Within r2SCAN+rVV10, ScPSe2S2 (P-1) is found to have a monolayer thickness t (top to bottom atomic plane) of 4.89 Å, a bulk layer spacing d of 6.81 Å and a shortest interlayer contact of 3.58 Å.

titanium(II) telluride (TiTe) (P4/nmm) was studied in r2SCAN+rVV10, where its monolayer thickness t (top to bottom atomic plane) equals 4.11 Å, its lattice strain on going from bulk to free-standing monolayer equals -0.2 %, its bulk layer spacing d equals 7.09 Å and its shortest interlayer contact equals 3.95 Å.

Within r2SCAN+rVV10, Ga2Ca2Se2S3 (P-3m1) is found to have a monolayer thickness t (top to bottom atomic plane) of 12.89 Å, a lattice strain on going from bulk to free-standing monolayer of 0.0 %, a bulk layer spacing d of 16.14 Å and a shortest interlayer contact of 3.97 Å.

Within r2SCAN+rVV10, PaOICl (R3m) is found to have a monolayer thickness t (top to bottom atomic plane) of 4.34 Å, a lattice strain on going from bulk to free-standing monolayer of 0.0 %, a bulk layer spacing d of 7.53 Å and a shortest interlayer contact of 3.89 Å.

Within r2SCAN+rVV10, YPS4 (P-1) is found to have a monolayer thickness t (top to bottom atomic plane) of 5.23 Å, a bulk layer spacing d of 6.84 Å and a shortest interlayer contact of 3.57 Å.

AlAgBa2 (R3m) was studied in r2SCAN+rVV10, where its monolayer thickness t (top to bottom atomic plane) equals 4.15 Å, its lattice strain on going from bulk to free-standing monolayer equals 0.6 %, its bulk layer spacing d equals 8.32 Å and its shortest interlayer contact equals 4.89 Å.

Within r2SCAN+rVV10, VBSe3 (R-3) is found to have a monolayer thickness t (top to bottom atomic plane) of 3.05 Å, a lattice strain on going from bulk to free-standing monolayer of -0.7 %, a bulk layer spacing d of 5.97 Å and a shortest interlayer contact of 3.56 Å.

Within r2SCAN+rVV10, palladium disulfide (PdS2) (P21/c) is found to have a monolayer thickness t (top to bottom atomic plane) of 1.29 Å, a bulk layer spacing d of 3.80 Å and a shortest interlayer contact of 3.35 Å.

Within r2SCAN+rVV10, nickel phosphorus triselenide (NiPSe3) (R-3) is found to have a monolayer thickness t (top to bottom atomic plane) of 3.18 Å, a lattice strain on going from bulk to free-standing monolayer of 0.0 %, a bulk layer spacing d of 6.56 Å and a shortest interlayer contact of 3.92 Å.

TlBr (Cmcm) was studied in r2SCAN+rVV10, where its monolayer thickness t (top to bottom atomic plane) equals 3.50 Å, its bulk layer spacing d equals 6.11 Å and its shortest interlayer contact equals 3.63 Å.

Within r2SCAN+rVV10, AgMgBr4 (P-1) is found to have a monolayer thickness t (top to bottom atomic plane) of 3.18 Å, a bulk layer spacing d of 6.26 Å and a shortest interlayer contact of 3.73 Å.

palladium dichloride (PdCl2) (P21/c) was studied in r2SCAN+rVV10, where its monolayer thickness t (top to bottom atomic plane) equals 2.74 Å, its bulk layer spacing d equals 5.26 Å and its shortest interlayer contact equals 3.53 Å.